PBE run on MoSeTe, ultrathin sheet (remark: doubtful: the cell and its end members may not have kept one structure) finished: enthalpy of mixing from the two-dimensional end members MoTe₂ and MoSe₂ of the same structure type = 10.69 meV per atom